Relaxed structures from a DFT study of interstitial V at the perfect screw dislocation in Si (Fd-3m)

They can include metastable forms and reference structures, such as a clean host or a free molecule. Learned potentials proposed many of the starting structures, and made any amorphous part.

The defect in the dipole's cell (Si576V, charge +1, net moment 4 μB), relaxed in r2SCAN:
577
Lattice="20.3435 -18.8596 1.9249 19.8426 18.8596 -1.9245 0 0 15.3992" pbc="T T T"
Si 28.854 9.882 -0.859
Si 13.281 8.963 -0.696
Si 26.629 9.106 -0.674
Si 13.278 6.607 -0.623
Si 26.605 6.76 -0.649
Si 15.5 9.771 -0.562
Si 15.499 12.131 -0.552
Si 24.407 13.014 -0.554
Si 24.402 5.936 -0.471
Si 19.969 9.034 -0.48
Si 22.188 9.844 -0.508
Si 22.186 12.202 -0.476
Si 17.719 12.929 -0.461
Si 17.759 5.865 -0.447
Si 19.973 6.678 -0.422
Si 17.702 15.285 -0.355
Si 17.791 3.513 -0.3
Si 24.377 3.582 -0.308
Si 19.914 16.101 -0.316
Si 22.189 2.76 -0.246
Si 19.859 18.454 -0.091
Si 26.663 -0.361 0.036
Si 15.737 0.358 -0.017
Si 22.277 0.406 -0.038
Si 39.057 0.383 -0.035
Si 13.573 -0.456 0.057
Si 5.604 0.44 0.072
Si 28.784 0.56 0.283
Si 32.245 2.698 0.328
Si 5.499 2.784 0.343
Si 34.483 3.478 0.255
Si 24.641 -3.508 0.405
Si 13.505 -2.814 0.37
Si 26.862 -2.693 0.545
Si 7.727 3.507 0.601
Si 11.301 -6.014 0.742
Si 11.319 -3.697 0.658
Si 7.713 5.881 0.698
Si 29.141 -6.673 0.834
Si 9.926 6.649 1.049
Si 29.967 6.768 1.02
Si 9.924 9.013 0.966
Si 29.999 9.104 1.016
Si 9.038 -6.635 1.098
Si 31.354 -5.898 1.167
Si 12.158 9.759 1.183
Si 31.343 -3.52 1.25
Si 27.727 6.039 1.259
Si 25.527 9.869 1.295
Si 25.535 12.23 1.332
Si 6.766 -2.664 1.388
Si 12.209 2.674 1.354
Si 27.668 3.721 1.36
Si 14.407 5.839 1.35
Si 16.629 6.637 1.447
Si 16.624 8.992 1.38
Si 23.305 9.071 1.411
Si 18.843 9.8 1.439
Si 14.379 12.905 1.357
Si 4.547 -3.484 1.501
Si 33.573 -2.787 1.468
Si 14.428 3.482 1.502
Si 21.091 5.9 1.517
Si 23.305 6.714 1.464
Si 18.838 12.156 1.462
Si 21.055 12.964 1.466
Si 10.291 -0.551 1.609
Si 25.513 2.797 1.607
Si 21.033 15.318 1.584
Si 33.467 -0.434 1.708
Si 18.904 2.728 1.67
Si 21.108 3.545 1.67
Si 35.698 0.357 1.844
Si 23.329 -0.389 1.941
Si 2.204 0.414 1.879
Si 12.41 0.351 1.891
Si 18.987 0.378 1.924
Si 25.492 0.434 1.874
Si 16.781 -0.438 1.968
Si 6.685 -0.339 2.02
Si 19.12 -16.125 2.103
Si 35.626 2.702 2.143
Si 21.346 -15.31 2.159
Si 21.275 -3.548 2.217
Si 16.832 -2.791 2.195
Si 21.344 -12.957 2.316
Si 19.085 -6.708 2.341
Si 14.62 -3.593 2.3
Si 23.485 -2.731 2.266
Si 4.365 3.572 2.259
Si 16.874 -12.225 2.356
Si 23.564 -12.154 2.398
Si 16.87 -9.867 2.421
Si 23.562 -9.796 2.436
Si 19.093 -9.064 2.377
Si 14.632 -5.947 2.429
Si 21.304 -5.902 2.352
Si 14.647 -13.026 2.452
Si 25.787 -6.634 2.514
Si 10.155 -2.771 2.527
Si 31.137 3.49 2.534
Si 12.408 -9.086 2.646
Si 25.782 -8.989 2.574
Si 12.417 -6.739 2.649
Si 28.036 -3.5 2.582
Si 8.823 2.866 2.647
Si 28.024 -5.869 2.698
Si 28.798 0.564 2.816
Si 31.149 5.849 2.795
Si 8.716 0.562 2.93
Si 11.058 5.845 3.043
Si 28.88 9.855 2.995
Si 32.504 -6.749 3.089
Si 7.924 -5.844 3.088
Si 28.906 2.867 3.131
Si 7.943 -3.48 3.18
Si 30.246 -2.775 3.205
Si 11.067 3.479 3.184
Si 13.281 6.63 3.232
Si 26.642 6.74 3.238
Si 13.274 8.992 3.159
Si 26.649 9.095 3.202
Si 15.504 9.764 3.284
Si 22.182 9.84 3.345
Si 15.504 12.114 3.29
Si 24.4 13.006 3.29
Si 34.718 -3.598 3.377
Si 17.751 5.864 3.402
Si 24.427 5.935 3.388
Si 19.968 6.674 3.427
Si 19.963 9.03 3.369
Si 22.18 12.197 3.374
Si 17.718 12.929 3.389
Si 36.931 -2.794 3.505
Si 3.398 -2.719 3.476
Si 15.562 2.692 3.49
Si 24.447 3.581 3.539
Si 17.705 15.285 3.496
Si 19.915 16.1 3.537
Si 22.24 2.762 3.614
Si 17.775 3.508 3.553
Si 36.896 -0.44 3.709
Si 26.77 -0.345 3.734
Si 3.251 -0.379 3.796
Si 15.607 0.35 3.842
Si 32.507 0.329 3.787
Si 39.1 0.378 3.785
Si 19.854 18.45 3.781
Si 13.382 -0.465 3.94
Si 20.102 -0.41 3.877
Si 5.416 0.432 3.888
Si 22.292 0.41 3.858
Si 22.497 -16.095 4.052
Si 18.013 -15.348 4.072
Si 17.95 -3.577 4.135
Si 20.161 -2.762 4.115
Si 30.383 -0.554 4.12
Si 24.635 -3.494 4.249
Si 13.492 -2.809 4.219
Si 5.484 2.792 4.184
Si 34.54 3.483 4.167
Si 18.002 -12.994 4.256
Si 24.688 -12.935 4.324
Si 20.224 -12.186 4.251
Si 20.217 -9.829 4.303
Si 22.441 -9.023 4.346
Si 15.754 -6.734 4.34
Si 22.436 -6.665 4.3
Si 17.972 -5.932 4.262
Si 13.533 -12.247 4.444
Si 15.755 -9.091 4.368
Si 24.659 -5.856 4.396
Si 26.855 -2.673 4.365
Si 32.332 2.645 4.351
Si 26.911 -12.154 4.5
Si 13.536 -9.894 4.517
Si 26.909 -9.8 4.514
Si 11.26 -3.528 4.473
Si 7.665 3.683 4.482
Si 11.264 -5.902 4.579
Si 7.67 6.001 4.563
Si 29.145 -6.692 4.686
Si 29.138 -9.05 4.761
Si 30.032 6.62 4.825
Si 9.926 9.019 4.818
Si 30.028 8.996 4.838
Si 9.921 6.661 4.894
Si 9.045 -6.646 4.958
Si 31.397 -6.029 5.003
Si 31.414 -3.71 5.065
Si 27.802 5.897 5.107
Si 12.155 9.766 5.062
Si 25.52 9.884 5.138
Si 6.771 -2.695 5.218
Si 12.212 2.642 5.232
Si 27.851 3.529 5.199
Si 14.403 5.827 5.198
Si 16.62 8.994 5.235
Si 25.523 12.236 5.184
Si 14.395 12.863 5.212
Si 4.548 -3.498 5.342
Si 33.617 -2.855 5.313
Si 16.624 6.636 5.3
Si 23.308 6.71 5.31
Si 23.305 9.068 5.26
Si 18.841 9.801 5.288
Si 18.839 12.158 5.312
Si 21.057 12.971 5.316
Si 25.614 2.778 5.449
Si 14.428 3.464 5.356
Si 21.091 5.902 5.365
Si 21.04 15.327 5.435
Si 8.695 0.529 5.45
Si 18.908 2.73 5.512
Si 21.121 3.548 5.51
Si 33.717 -0.507 5.579
Si 6.574 -0.37 5.731
Si 35.87 0.338 5.692
Si 18.969 0.377 5.748
Si 25.7 0.43 5.69
Si 16.779 -0.442 5.77
Si 23.469 -0.38 5.783
Si 2.213 0.411 5.777
Si 19.191 -16.129 5.941
Si 12.301 0.318 5.885
Si 21.397 -15.315 5.998
Si 16.824 -2.793 6.036
Si 35.771 2.687 5.964
Si 14.614 -3.603 6.145
Si 21.289 -3.537 6.071
Si 23.506 -2.723 6.123
Si 4.379 3.572 6.112
Si 21.356 -12.961 6.162
Si 16.886 -12.219 6.215
Si 23.574 -12.157 6.246
Si 19.099 -9.057 6.231
Si 19.092 -6.701 6.195
Si 21.312 -5.893 6.204
Si 14.665 -13.025 6.32
Si 16.877 -9.863 6.276
Si 23.565 -9.802 6.284
Si 14.631 -5.958 6.271
Si 25.792 -9.02 6.417
Si 25.786 -6.657 6.356
Si 28.013 -3.506 6.402
Si 8.823 2.752 6.355
Si 12.407 -9.099 6.469
Si 12.407 -6.74 6.452
Si 28.011 -5.874 6.54
Si 10.162 -2.887 6.518
Si 31.212 3.422 6.55
Si 30.377 -0.573 6.651
Si 31.168 5.797 6.706
Si 10.266 -0.581 6.787
Si 28.898 9.78 6.819
Si 7.914 -5.862 6.945
Si 30.266 -2.887 6.909
Si 11.039 5.841 6.886
Si 32.502 -6.74 6.988
Si 11.028 3.474 7.007
Si 26.649 6.731 7.024
Si 13.279 8.96 7.007
Si 26.65 9.078 7.016
Si 7.915 -3.495 7.059
Si 13.275 6.605 7.078
Si 15.5 9.761 7.147
Si 24.402 13.016 7.146
Si 34.745 -3.66 7.219
Si 28.924 2.727 7.172
Si 24.438 5.921 7.224
Si 19.964 9.037 7.219
Si 22.183 9.847 7.19
Si 15.504 12.117 7.164
Si 22.181 12.205 7.225
Si 17.721 12.921 7.245
Si 3.413 -2.719 7.323
Si 15.574 2.698 7.343
Si 17.755 5.87 7.251
Si 19.971 6.68 7.274
Si 36.939 -2.811 7.365
Si 22.258 2.758 7.447
Si 17.782 3.516 7.396
Si 24.485 3.566 7.367
Si 17.708 15.275 7.355
Si 19.916 16.097 7.391
Si 32.488 0.221 7.453
Si 36.916 -0.462 7.605
Si 19.866 18.449 7.62
Si 3.379 -0.376 7.662
Si 20.083 -0.41 7.701
Si 26.675 -0.389 7.733
Si 15.732 0.356 7.682
Si 22.292 0.405 7.659
Si 39.098 0.372 7.657
Si 13.569 -0.461 7.757
Si 5.601 0.443 7.773
Si 22.519 -16.094 7.911
Si 18.112 -15.339 7.903
Si 34.706 3.469 7.936
Si 17.942 -3.573 7.981
Si 20.154 -2.761 7.959
Si 28.796 0.512 8.037
Si 5.491 2.786 8.042
Si 18.022 -12.99 8.107
Si 20.238 -12.181 8.099
Si 22.437 -6.669 8.15
Si 17.964 -5.93 8.111
Si 24.643 -3.514 8.102
Si 13.502 -2.821 8.069
Si 24.693 -12.933 8.182
Si 20.225 -9.827 8.152
Si 15.752 -9.096 8.222
Si 22.446 -9.024 8.195
Si 15.744 -6.737 8.192
Si 24.659 -5.871 8.242
Si 26.866 -2.713 8.24
Si 32.612 2.477 8.227
Si 13.538 -12.252 8.307
Si 7.722 3.506 8.301
Si 26.906 -12.133 8.398
Si 13.523 -9.883 8.368
Si 26.907 -9.784 8.392
Si 11.303 -6.028 8.438
Si 11.316 -3.708 8.356
Si 7.711 5.881 8.398
Si 29.14 -6.681 8.533
Si 29.141 -9.043 8.614
Si 9.924 6.648 8.75
Si 9.922 9.012 8.668
Si 30.039 8.998 8.714
Si 9.059 -6.705 8.79
Si 30.004 6.609 8.754
Si 31.356 -5.92 8.868
Si 31.358 -3.549 8.947
Si 12.157 9.754 8.888
Si 27.759 3.699 9.049
V 30.44 4 9.03
Si 27.724 6.019 8.967
Si 25.531 9.857 8.977
Si 25.537 12.221 9.021
Si 33.629 -2.936 9.14
Si 6.759 -2.657 9.088
Si 12.202 2.672 9.053
Si 14.404 5.839 9.051
Si 16.626 6.638 9.15
Si 23.309 6.708 9.145
Si 16.621 8.994 9.091
Si 23.306 9.066 9.099
Si 18.84 9.801 9.141
Si 14.382 12.89 9.081
Si 4.541 -3.482 9.203
Si 14.421 3.481 9.201
Si 21.092 5.898 9.206
Si 18.835 12.156 9.17
Si 21.051 12.965 9.17
Si 10.287 -0.553 9.307
Si 25.574 2.764 9.321
Si 21.115 3.541 9.338
Si 21.029 15.319 9.293
Si 33.574 -0.635 9.355
Si 18.906 2.726 9.351
Si 35.753 0.323 9.519
Si 23.335 -0.392 9.641
Si 12.405 0.349 9.589
Si 2.209 0.413 9.586
Si 18.985 0.376 9.618
Si 25.51 0.405 9.578
Si 16.778 -0.441 9.664
Si 6.678 -0.334 9.724
Si 19.237 -16.134 9.789
Si 35.851 2.685 9.79
Si 21.425 -15.307 9.851
Si 21.278 -3.548 9.916
Si 16.829 -2.795 9.894
Si 21.359 -12.954 10.014
Si 19.088 -6.707 10.042
Si 14.617 -3.6 9.999
Si 23.49 -2.734 9.965
Si 4.371 3.574 9.971
Si 16.891 -12.227 10.07
Si 23.574 -12.149 10.097
Si 16.878 -9.869 10.127
Si 23.568 -9.793 10.135
Si 19.1 -9.063 10.079
Si 14.629 -5.956 10.13
Si 21.307 -5.901 10.051
Si 14.671 -13.045 10.169
Si 25.788 -6.633 10.214
Si 10.153 -2.774 10.221
Si 12.416 -9.101 10.344
Si 25.787 -8.987 10.275
Si 12.411 -6.749 10.349
Si 28.036 -3.501 10.28
Si 8.816 2.866 10.35
Si 28.025 -5.87 10.398
Si 8.713 0.562 10.631
Si 28.793 0.572 10.553
Si 32.584 2.489 10.712
Si 11.057 5.845 10.744
Si 28.868 9.854 10.652
Si 32.505 -6.755 10.797
Si 7.926 -5.857 10.758
Si 31.14 5.924 10.757
Si 7.943 -3.49 10.863
Si 30.248 -2.779 10.889
Si 11.062 3.479 10.886
Si 13.281 6.63 10.934
Si 26.613 6.735 10.938
Si 13.274 8.992 10.864
Si 26.641 9.09 10.889
Si 28.784 2.856 11.036
Si 15.501 9.769 11
Si 22.183 9.837 11.036
Si 15.497 12.124 11.018
Si 24.403 13.002 10.981
Si 34.721 -3.618 11.112
Si 17.751 5.86 11.098
Si 24.403 5.932 11.078
Si 19.968 6.672 11.118
Si 19.964 9.028 11.066
Si 22.183 12.194 11.07
Si 17.714 12.933 11.099
Si 36.931 -2.803 11.216
Si 3.394 -2.718 11.181
Si 15.561 2.691 11.182
Si 17.776 3.505 11.239
Si 24.415 3.577 11.208
Si 17.696 15.289 11.212
Si 19.907 16.101 11.247
Si 32.552 0.214 11.282
Si 22.215 2.756 11.286
Si 36.896 -0.45 11.419
Si 3.246 -0.378 11.506
Si 26.765 -0.348 11.459
Si 15.605 0.349 11.539
Si 39.098 0.374 11.495
Si 19.838 18.451 11.498
Si 13.38 -0.465 11.637
Si 20.095 -0.414 11.572
Si 5.41 0.438 11.593
Si 22.284 0.406 11.551
Si 34.574 3.454 11.635
Si 18.171 -15.348 11.748
Si 30.888 3.674 11.707
Si 22.509 -16.097 11.773
Si 17.948 -3.58 11.833
Si 20.16 -2.765 11.812
Si 30.408 -0.555 11.786
Si 13.49 -2.809 11.916
Si 5.478 2.795 11.899
Si 18.029 -12.999 11.96
Si 24.69 -12.933 12.026
Si 20.242 -12.18 11.954
Si 20.226 -9.825 12.004
Si 22.447 -9.02 12.047
Si 15.751 -6.736 12.041
Si 22.438 -6.662 12.001
Si 17.97 -5.935 11.961
Si 24.635 -3.493 11.951
Si 15.754 -9.095 12.07
Si 24.66 -5.855 12.096
Si 26.858 -2.676 12.07
Si 13.526 -12.249 12.163
Si 26.912 -12.152 12.202
Si 13.529 -9.891 12.224
Si 26.91 -9.798 12.216
Si 11.257 -3.526 12.168
Si 7.662 3.684 12.189
Si 11.261 -5.9 12.272
Si 7.671 6.002 12.265
Si 29.143 -6.686 12.389
Si 29.138 -9.045 12.463
Si 9.928 9.023 12.519
Si 9.039 -6.646 12.626
Si 9.922 6.665 12.594
Si 29.918 6.826 12.593
Si 29.974 9.146 12.559
Si 31.395 -6.018 12.703
Si 31.401 -3.695 12.765
Si 27.735 5.929 12.832
Si 12.156 9.777 12.762
Si 25.514 9.885 12.831
Si 6.772 -2.694 12.905
Si 12.217 2.643 12.931
Si 14.407 5.826 12.898
Si 16.625 8.989 12.937
Si 25.522 12.237 12.877
Si 14.372 12.927 12.92
Si 4.551 -3.501 13.038
Si 33.577 -2.78 13.006
Si 27.614 3.555 12.966
Si 16.629 6.631 13
Si 23.29 6.712 13.005
Si 23.3 9.069 12.952
Si 18.845 9.798 12.988
Si 18.843 12.156 13.013
Si 21.062 12.967 13.015
Si 14.435 3.463 13.054
Si 21.079 5.901 13.059
Si 21.044 15.324 13.135
Si 8.697 0.53 13.15
Si 18.897 2.727 13.201
Si 25.444 2.78 13.173
Si 21.103 3.547 13.193
Si 33.651 -0.394 13.258
Si 6.576 -0.37 13.426
Si 18.966 0.376 13.444
Si 25.665 0.438 13.398
Si 35.833 0.35 13.385
Si 16.777 -0.441 13.467
Si 23.446 -0.386 13.484
Si 2.201 0.411 13.488
Si 12.304 0.319 13.584
Si 35.588 2.686 13.631
Si 19.195 -16.136 13.682
Si 21.398 -15.319 13.727
Si 16.825 -2.791 13.734
Si 14.614 -3.596 13.843
Si 21.283 -3.542 13.771
Si 23.498 -2.727 13.824
Si 4.366 3.572 13.83
Si 21.359 -12.964 13.868
Si 16.881 -12.235 13.912
Si 23.576 -12.158 13.95
Si 19.095 -9.063 13.93
Si 19.088 -6.706 13.895
Si 21.308 -5.898 13.904
Si 14.657 -13.059 14.005
Si 16.872 -9.873 13.975
Si 23.566 -9.802 13.986
Si 14.631 -5.949 13.969
Si 25.792 -9.019 14.119
Si 25.784 -6.656 14.058
Si 28.004 -3.501 14.109
Si 8.829 2.753 14.055
Si 12.394 -9.074 14.171
Si 12.406 -6.72 14.151
Si 28.008 -5.869 14.243
Si 10.164 -2.884 14.215
Si 30.846 3.744 14.173
Si 30.354 -0.556 14.312
Si 31.067 6.043 14.44
Si 10.269 -0.578 14.487
Si 7.909 -5.851 14.624
Si 30.249 -2.867 14.607
Si 11.043 5.842 14.585
Si 32.497 -6.726 14.689
Si 7.914 -3.489 14.743
Si 11.034 3.475 14.706
Si 34.694 -3.569 14.939
Si 28.774 2.828 14.884
Si 3.418 -2.722 15.02
Si 15.582 2.699 15.044
Si 36.912 -2.783 15.07
Si 32.388 0.366 15.144
Si 36.865 -0.432 15.317
Si 3.38 -0.378 15.36
Si 20.073 -0.413 15.402
Si 22.5 -16.095 15.641
Si 17.985 -15.348 15.594
Si 17.94 -3.572 15.68
Si 20.151 -2.762 15.659
Si 18.008 -12.998 15.806
Si 20.228 -12.189 15.798
Si 17.964 -5.928 15.81
Si 24.692 -12.933 15.887
Si 20.218 -9.833 15.851
Si 15.748 -9.086 15.915
Si 22.44 -9.027 15.895
Si 15.744 -6.729 15.889
Si 22.434 -6.67 15.85
Si 24.658 -5.867 15.943
Si 13.503 -12.23 15.991
Si 26.906 -12.132 16.1
Si 13.52 -9.865 16.059
Si 26.907 -9.782 16.093
Si 29.142 -9.038 16.314
